* the reaction Ru(CH2CHCHCH2)(PhEt)* → Ru(PhEt)* + CH2CHCHCH2* on Ru(10-11), PhEt: ethylbenzene: rev-vdW-DF2 (remark: this method puts whole depositions too far uphill) reaction energy with each species adsorbed separately -0.10 eV